Computed values

1. orthorhombic NbRuP in Pnma: r2SCAN+D3(BJ)-ATM formation energy per atom -0.97 eV/atom
2. cubic MgYCo₄ in F4̄3m: r2SCAN formation energy per atom -0.10 eV/atom
3. Al8C2S5O3 in P1: r2SCAN formation energy per atom -1.48 eV/atom
4. rhombohedral MgLa₂HfO₆ in R3̄: BEEF-vdW (remark: doubtful: it includes the strain energy of another functional's geometry) formation energy per atom -3.44 eV/atom
5. trigonal NiRe₂O₈ in P3̄m1: vdW-DF2 (remark: doubtful: it includes the strain energy of another functional's geometry) formation energy per atom -1.78 eV/atom
6. monoclinic Ba₃Sr₃Sn₂PbGe₃ in C2: r2SCAN+rVV10+SOC (remark: doubtful: it includes the strain energy of another functional's geometry) formation energy per atom -0.76 eV/atom
7. monoclinic CsAgS₃ in C2/c: SCAN+rVV10 (remark: doubtful: it includes the strain energy of another functional's geometry) formation energy per atom -0.60 eV/atom
8. Mg2IrAl3 in P63/mmc: PBEsol formation energy per atom -0.42 eV/atom
9. tetragonal ScZrP₂ in P4/mmm: PBEsol formation energy per atom -1.53 eV/atom
10. Ti2CoIn in C2/m: WC (remark: doubtful: it includes the strain energy of another functional's geometry) formation energy per atom -0.30 eV/atom
11. trigonal ScU₃Co₆Ge₂ in P3m1: r2SCAN (remark: doubtful) formation energy per atom -0.31 eV/atom
12. monoclinic MgCd₃Zn₂Te₃Se₃ in Cm: MACE-MPA-0 (machine-learned potential) formation energy per atom -0.64 eV/atom
13. rutile VO₂ in P4₂/mnm: r2SCAN formation energy per atom -2.67 eV/atom [measured: formation enthalpy = -713 kJ/mol (tetragonal)]
14. cubic TiPdNiSn in F4̄3m: r2SCAN formation energy per atom -0.48 eV/atom
15. rhombohedral Ti₄Ru in R3̄m: vdW-DF (remark: doubtful: it includes the strain energy of another functional's geometry) formation energy per atom -0.33 eV/atom
16. hexagonal Ni₂SnTe₂ in P6₃/mmc, 2D sheet, 1-layer: HSE06+D3(BJ) (remark: doubtful: it includes the strain energy of another functional's geometry) formation energy per atom -0.23 eV/atom